- orthorhombic CoW2VB3 (Cmcm), (113)-oriented surface, NM calculation: r²SCAN γ_surf 3.49 J/m^2
- chalcopyrite CuBSe2 (I-42d), interstitial H: the study of a defect in HSE06 (with r²SCAN's lattice and size correction) HSE06 acceptor ionisation energy of the defect, measured from the top of the valence band 0.56 eV, HSE06 depth of the defect's deepest level from the nearer band edge 0.56 eV
- Sc6RuTe2 (P-62m), (21-30) surface: LDA γ_surf 1.17 J/m^2
- orthorhombic Ca3PN (Pnma): derived from a search for surface states (r²SCAN) (remark: may differ on a face or cut of like energy) bulk bandgap retention at the surface with a semilocal functional 47 %
- orthorhombic CdMgO2 (Pna21): r²SCAN D_calc 5.06 g/cm3, decomposition energy (negative if stable) 92 meV per atom, E_coh per atom 4.14 eV/atom
- cubic PtRuSc2 (Fm-3m), (110)-oriented surface: r²SCAN γ_surf 1.91 J/m^2
- trigonal Pt2Se3S (P-3m1): r²SCAN+rVV10 shear modulus G 31 GPa, Young's modulus E 76 GPa
- trigonal Ti2Mg5Sr2K2Sb6TeO30 (P3): r²SCAN+rVV10 V/N 12.8 Å³/atom
- tetragonal AuCu3P4N8 (P-4): r²SCAN net spin moment 0.00 Bohr magnetons per atom
- trigonal B6AsP5 (P31m): an optimally tuned hybrid (PBE-based) tuned short-range Fock exchange fraction α 23.6 %, Wannier function spread (tuning orbital) 2.92 Å²
- orthorhombic YLaO3: r²SCAN+U, at the ground state's structure estimated energy of the trivalent cerium 5d state below the bottom of the conduction band 0.59 eV
- hexagonal Al3Eu (P63/mmc), (11-23)-oriented surface: r²SCAN γ_surf 1.03 J/m^2
- tetragonal Fe4MgLiAs4 (P4mm): r²SCAN largest site-resolved magnetic moment 2.82 Bohr magnetons, spontaneous magnetization 0.00 T, modulus of the electron spin polarization P(EF) 0.00 %, FM stabilisation energy against the most favourable competing order -106 meV per magnetic atom
- hexagonal NbTiN2 (P63/mmc): r²SCAN D_calc 6.94 g/cm3, decomposition energy (negative if stable) 43 meV per atom, E_coh per atom 6.77 eV/atom, Fermi-level density of states 0.60 per eV per atom
- tetragonal AlAuPd2 (I4/mmm): r²SCAN D_calc 11.92 g/cm3, decomposition energy (negative if stable) 73 meV per atom, E_coh per atom 4.36 eV/atom, Fermi-level density of states 0.24 per eV per atom
- tetragonal SnCoMn (P4/nmm): r²SCAN D_calc 7.78 g/cm3, E_coh per atom 3.79 eV/atom, Fermi-level density of states 0.511 per eV per atom; vs observed: SnCoMn (Ni2In type, P63/mmc): density 9.17 g/cm³ (295 K, X-ray density, X-ray powder diffraction)
- MgHf14N14Cl14 (R-3): r²SCAN B0 61 GPa
- CsW2ReTe3 (P21/m), (100) surface: r²SCAN (remark: on (100), next to Cs and W) H2 dissociation barrier starting from the gas-phase molecule at the r2SCAN level 1.6 eV, H2 dissociation barrier relative to the adsorbed molecule at the r2SCAN level 1.66 eV, transition-state (TS) energy for H2 splitting at the r2SCAN level 1.60 eV, DFT-r2SCAN energy of side-by-side H2 dissociation products 1.36 eV
- orthorhombic Ba2Ge3Si (Pnma): HSE06 calculated band gap Eg 0.97 eV
- trigonal Pb4Hf6B3 (P-3m1): r²SCAN ΔHf -0.45 eV/atom
- NaYCrTcO6 (P21): HSE06 calculated band gap Eg 1.53 eV
- orthorhombic PtRbCs3Te (Pmn21), (021)-oriented surface: r²SCAN+rVV10 γ_surf 0.33 J/m^2
- Au5Zn (C2/m), (001) surface, another cut: r²SCAN γ_surf 0.82 J/m^2
- monoclinic AlCa2SbO6 (P21/c): DD-r²SCANH with spin-orbit coupling minimum direct energy gap less the fundamental gap with the dielectric-dependent hybrid DD-r²SCANH 0.10 eV
- triclinic Si20S39 (P1): r²SCAN+rVV10 D_calc 2.34 g/cm3, E_coh per atom 4.37 eV/atom
- monoclinic WTeS (Cm): r²SCAN+rVV10 V/N 22.3 Å³/atom
- Ba2Bi2O5 (P-3): HSE06 calculated band gap Eg 4.01 eV
- rhombohedral ScS2H (R3m): r²SCAN calculated band gap Eg 2.20 eV
- tetragonal Zr4HfGe3 (I4/mcm), (001)-oriented surface: r²SCAN E_vac − EF 3.57 eV
- triclinic Lu4Na2Si8PN17 (P1): DD-r²SCANH with spin-orbit coupling minimum direct energy gap less the fundamental gap with the dielectric-dependent hybrid DD-r²SCANH 0.66 eV
- orthorhombic Ru2BaAs2 (Fddd): r²SCAN D_calc 7.60 g/cm3, decomposition energy (negative if stable) 113 meV per atom, E_coh per atom 4.77 eV/atom, Fermi-level density of states 0.44 per eV per atom
- rhombohedral Ga2Ti4C3 (R-3m): r²SCAN D_calc 5.30 g/cm3, E_coh per atom 6.07 eV/atom, Fermi-level density of states 0.366 per eV per atom